Crystal  Case  Functional  Remark  Occupied defect Kohn–Sham eigenvalue relative to the CBM, charge 0 [eV]
an O vacancy in amorphous In-Si-Zn oxide (In:Si:Zn = 3:1:2)  mean over 3 sites with 2 In + 1 Zn around the O site  HSE06  a learned potential made the glass; probably too shallow; leaves out levels buried in the valence band; some of its traps are shallow in r2SCAN, and may ionise in a larger cell  -1.14